First-principles data

uncovered (0001) face of ruthenium, N atom (bonded to 2 C and Zr) of intact adsorbed Zr(NEtMe)4, adsorbed at an areal density of 0.63/nm²
functional: r2SCAN on r2SCAN+rVV10 geometries
remark: the hole is probably overscreened in this small cell; a charge-transfer final state, so the main line may lie higher
Bader charge of N with the core hole (hole charge included): -1.20 e
adsorbate Bader electron gain in the core-hole state (overstates charge transfer): 0.68

Pt(111)/w-Al0.67Sc0.33N(0001)/Pt(111) capacitor in short circuit, 8 cation planes thick, ordered alloy with zigzag chains of the rarer cation, fcc Pt strained to fit the film, abrupt single-domain model, with 1 N removed and 1 O added for each outermost cation at its top interface, polarized toward the top interface
functional: LDA on r2SCAN+rVV10 geometries
remark: not checked against measurements; includes any change in the interface's reconstruction
uncorrected N-exchange energy of the interface with respect to the stoichiometric interface, N2 and O2 at 0 K: -3.12 eV per N replaced